ZrCrSi<sub>2</sub> (Pbam), neutral vacancy on the Cr sublattice (V<sub>Cr</sub>), under Cr-rich conditions, 8i site with fractional coordinates 0.08, 0.75, 0.25 by r2SCAN → unrelaxed defect formation energy 1.90 eV, ΔM<sub>tot</sub> 1.6 μB